Simulation summary

baddeleyite-type hafnium(IV) oxide, (H_i + V_O) complex, net charge -1, at the O lattice position having 4 Hf atoms 2.14 to 2.25 Å away by r2SCAN => mean Bader charge on 2 O atoms at 3.0 Å from the defect centre -1.30 e, Bader charge of one O atom 3.1 Å from the defect center (lower value of the 2 types at that distance) -1.37 e, q_Bader(O) for one atom 3.1 Å from the defect center (higher of 2 distinct values at this distance) -1.28 e, atoms-in-molecules (AIM) charge of one hafnium atom 3.2 Å from the defect's center 2.62 e, mean Bader charge on 2 O atoms at 3.3 Å from the defect centre -1.36 e, mean Bader charge on 2 O atoms at 4.0 Å from the defect centre -1.29 e
bare rutile TiO2(110), surface O atom (bonded to 2 Ti; level with the surface's top heavy atom; one of 6 alike) by r2SCAN on r2SCAN+rVV10 geometries => Bader atomic charge q(O) in the electronic ground state -1.02 e, Q_Bader of O (final state, incl. core-hole charge) -0.67 e